PBE predicts that LiZnP (space group F$\bar{4}$3m) (biaxial ε$_∥$ = +2%, (001) plane) has a softest optical mode frequency at q = 0 (negative if unstable) of 210.9 cm⁻¹.
r²SCAN gives CsTlCl$_3$ (space group Fm$\bar{3}$m) (under uniaxial strain of +1% in the [110] direction) (remark: doubtful) a m$_h$* (harmonic average over directions) of 0.607 mₑ.
HSEsol gives ordered AlP$_{0.6}$As$_{0.4}$ (space group R3m) (under uniaxial strain of +2% in the [0001] direction) a calculated minimum vertical band gap of 2.866 eV.
PBEsol predicts that cubic perovskite CaRuO$_3$ (constrained to the SrRuO$_3$ lattice) has an avg. NN distance r$_{NN}$ of 2.116 Å and a Ca-site bond length averaged over the 12 nearest neighbours of 2.764 Å.